| formula | system | method | Voronoi spin population of the atom [electrons] |
|---|---|---|---|
| monoclinic hafnium oxide | complex of a Ta atom occupying a Hf lattice site and a S atom occupying an O lattice site, charge -1, spin 1, on the O site with 3 Hf at a mean 2.08 Å, about C1 symmetry, nucleus: Hf with 7 O at 2.06 to 2.25 Å, 3.32 Å from the atom with the most spin | r2SCAN on HSE06 geometries | 0.021 |